1. SrZnInGe₂ [#44]: optB88-vdW calculated band-gap energy 0.00 eV
2. LiScNiSi [#216]: PBEsol+DMFT maximum dynamically screened moment of a d shell in the paramagnetic state 0.017 μ_B, largest instantaneous d-shell magnetic moment 0.997 μ_B